DFT results

Ge dangling bond (backed by two Si and one Ge) with N in place of the Ge near the interface of SiO2 on relaxed Si0.5Ge0.5(001), z = 0.9 Å into Si0.5Ge0.5, with z = 0 at interface 1 by HSE (remark: one site in one model; shallow levels aren't counted) => stable charge across the gap of Si0.5Ge0.5 0.00 e